DFT results

LDA gives +0%-strained GaN with In in channel plane 2, separated from the NbN overlayer by 13 ML of AlN (remark: planes in order from the GaN) a 2DEG sheet density of 41.2 10¹²/cm², a φ_b,mean of 1.71 eV, a minimum buckling height of the nitride planes of 0.53 angstrom, a depth of the 2DEG in the channel of 3.34 angstrom and an energy splitting between quantized subbands of 0.885 eV.